When a neutral N atom on Ge's site in Cl-covered Ge(001)-2×1 (1.28 nm² cell) is calculated with RPBE//r²SCAN+rVV10 (remark: r2SCAN+rVV10 missed its lab check), the E_seg, 9th → 1st (outermost) layer (negative if favorable) is 0.73 eV, the segregation energy to the 3rd atomic layer from the 9th, under a dimer row (negative = energetically favored) is -0.35 eV, the E_seg, 9th → 4th layer, under a dimer row (negative if favorable) is -0.26 eV, the ΔE_seg (L9 → L6), <0 favourable is -0.04 eV and the E_seg from the 9th to the 1st (top) atomic layer with that site's Cl going to the gas as ½ Cl2, negative if favorable is -0.10 eV.